Calculated properties

Crystal	Space group	Theory	Remark	Result
Pb2Mn2Y	I4/mmm	r²SCAN	not the ground state	ρ 8.412 g/cm³; mean distance to the closest neighbouring atom 2.902 Å; a 4.370 Å; lattice constant c 12.68 Å; mean bond length between the Pb site and its 5 nearest neighbours 2.803 Å
Zr3N2	R3m	r²SCAN	-	ρ 6.869 g/cm³; mean distance to the closest neighbouring atom 2.268 Å; a 3.240 Å; lattice constant c 24.06 Å; avg. 1NN shell distance (Zr site) 2.294 Å
AgMgNaF6	P312	r²SCAN	-	ρ 3.781 g/cm³; mean distance to the closest neighbouring atom 2.037 Å; a 5.375 Å; lattice constant c 4.724 Å; mean bond length between the Ag site and its 6 nearest neighbours 2.091 Å
Al4Ta	I4/m	r²SCAN	-	ρ 6.003 g/cm³; mean distance to the closest neighbouring atom 2.701 Å; a 6.540 Å; lattice constant c 3.737 Å; mean bond length between the Ta site and its 12 nearest neighbours 2.817 Å
ZrKPO5	C2/c	r²SCAN	-	ρ 3.648 g/cm³; mean distance to the closest neighbouring atom 1.772 Å; a 7.025 Å; lattice parameter b 9.203 Å; lattice constant c 7.554 Å; angle between the a and c axes of the conventional cell 115.9 degrees
CuV	P4/mmm	r²SCAN	-	ρ 7.762 g/cm³; mean bond length between the Cu site and its 12 nearest neighbours 2.600 Å
BiSbSTeSe	Cm	r²SCAN+D3(BJ)	-	ρ 6.530 g/cm³; mean distance to the closest neighbouring atom 2.791 Å; a 19.68 Å; lattice parameter b 4.142 Å; lattice constant c 7.160 Å; angle between the a and c axes of the conventional cell 97.16 degrees
V4C3O	Cmmm	r²SCAN	-	ρ 5.890 g/cm³; mean distance to the closest neighbouring atom 2.027 Å; a 5.865 Å; lattice parameter b 8.347 Å; lattice constant c 2.946 Å; mean bond length between the V site and its 6 nearest neighbours 2.084 Å
BVO4	I41/amd	r²SCAN	-	ρ 4.395 g/cm³; mean distance to the closest neighbouring atom 1.534 Å; a 5.968 Å; lattice constant c 5.335 Å; mean bond length between the V site and its 8 nearest neighbours 1.973 Å
Li2Ga2S2TeSe	C2	r²SCAN	-	ρ 3.825 g/cm³; mean distance to the closest neighbouring atom 2.396 Å; a 12.16 Å; lattice parameter b 5.735 Å; lattice constant c 5.972 Å; angle between the a and c axes of the conventional cell 117.9 degrees
RuHf2Ta2	I4/mmm	PBEsol	-	ρ 14.99 g/cm³; mean distance to the closest neighbouring atom 2.814 Å; a 3.147 Å; lattice constant c 18.34 Å; mean bond length between the Hf site and its 8 nearest neighbours 3.025 Å
ordered InP0.25Sb0.75	P3m1	r²SCAN	-	ρ 5.421 g/cm³; mean distance to the closest neighbouring atom 2.730 Å; a 4.511 Å; lattice constant c 14.87 Å; mean bond length between the P site and its 4 nearest neighbours 2.668 Å